Calculated properties

| Crystal | Space group | Case | Method | Remark | Result |
|---|---|---|---|---|---|
| diamond cubic Si | Fd-3m | Te on Si's site next to interstitial N, charge +1, Cs symmetry, local vibrational mode: the 2nd highest of 3 | PBEsol at r²SCAN's lattice | - | harmonic wavenumber for a supercell of 64 lattice sites with single-k-point sampling 681 1/cm |
| quartz (SiO2) | P3221 | boron–sodium defect pair (B_Si–Na_i), charge +1, C1 symmetry, local vibrational mode: the 2nd highest of 4 | RPBE at r²SCAN's lattice | its lab check passed, but had no case like this; may lie within the host's longitudinal optical band | mode frequency (harmonic) 1256 1/cm |